Calculated properties

Formula  Space group  System  Method  Remark  Result
Rh (rhodium metal)  #225  freestanding nanowire (growth direction [111], diameter 0.8 nm), 24 atoms per unit cell, T = 300 K, transport along the wire axis  RPBE on rescaled r2SCAN geometries  not checked against measurements  ballistic conductance (Fermi level shifted by -0.2 eV) 4.62 G₀; ballistic conductance (Fermi level shifted by -0.1 eV) 4.38 G₀; ballistic conductance (Fermi level shifted by +0.1 eV) 5.05 G₀; ballistic conductance (Fermi level shifted by +0.2 eV) 5.32 G₀
Co (cobalt)  #194  freestanding nanowire (growth direction [2-1-10], diameter 0.46 nm), 4 atoms per unit cell, T = 300 K, transport along the wire axis  PBEsol  not checked against measurements  ballistic conductance (Fermi level shifted by -0.2 eV) 3.58 G₀; ballistic conductance (Fermi level shifted by -0.1 eV) 4.01 G₀; ballistic conductance (Fermi level shifted by +0.1 eV) 3.91 G₀; ballistic conductance (Fermi level shifted by +0.2 eV) 3.05 G₀
RhSi (rhodium silicide)  #198  freestanding nanowire (growth direction [111], diameter 0.64 nm), 20 atoms per unit cell, composition Rh10Si10, T = 300 K, transport along the wire axis  r2SCAN  not checked against measurements; gapped, so only thermal carriers conduct and the value is very unsure  ballistic conductance 0.163 G₀; ballistic conductance per cross-sectional area 0.0399 ×10¹⁵ S/m²; ratio to the bulk's ballistic conductance per area 0.400; ratio to the bulk's conductivity (at the same constant relaxation time) 0.205
NiAl  Pm-3m  free-standing 0.47 nm diameter [110] nanowire, 6 atoms per repeat, as Al3Ni3, 300 K, current along the wire  r2SCAN  not checked against measurements; magnetic here, unlike the bulk, perhaps spuriously; functionals differ widely on its moments; its moments gain little, and may vanish with more k-points  ballistic conductance 2.97 G₀; ballistic conductance per cross-sectional area 1.33 ×10¹⁵ S/m²; ratio to the bulk's ballistic conductance per area 1.29; ratio to the bulk's conductivity (at the same constant relaxation time) 1.33; share of the ballistic conductance in the majority spin channel 64 %